Calculated properties

Compound  Space group  Case  Theory  Remark  Result
InGaAl2S6  Cm  -  PBE  doubtful  reciprocal of the direction-averaged inverse hole effective mass 1.002 m0
ordered Al0.5Ga0.5P0.25As0.75  Pm, no. 6  -  PBEsol  -  formation enthalpy -0.39 eV/atom
HfSeTe  P21/m, no. 11  -  r²SCAN  -  mean density of states in a window of roughly ±0.4 eV centred on E_F 0.131 states/eV per atom
Zn7S5Se2  R3m, no. 160  -  PET-OMat-S+D3(BJ) (machine-learned potential)  -  lowest optical-branch frequency at the BZ center (negative for an imaginary mode) 32.84 cm⁻¹
rock-salt indium monotelluride  -  pressurized to 2 GPa  PBE+D3(BJ)  -  mean density of states in a window of roughly ±0.2 eV centred on E_F 0.437 states/eV per atom
rhombohedral YOF  R-3m  +2.4% biaxial strain in the (0001) plane, other dimensions held  PBEsol  -  mean nearest-neighbour distance 2.303 Å; minimum distance from F to its nearest neighbors 2.431 Å; maximum first-shell bond length around fluorine 2.725 Å
ordered Mg0.75Cd0.25S  P-43m, no. 215  (111)-plane biaxial strain: -4.5%  PBEsol  -  average electron effective mass 0.23 m0
tantalum niobium nitride TaNb5N6  Pmm2, no. 25  (100)-plane biaxial strain: -0.5%  PBEsol  -  maximum first-shell bond length around tantalum 2.206 Å; out-of-plane strain ε_⊥ for the (100) orientation 0.294 %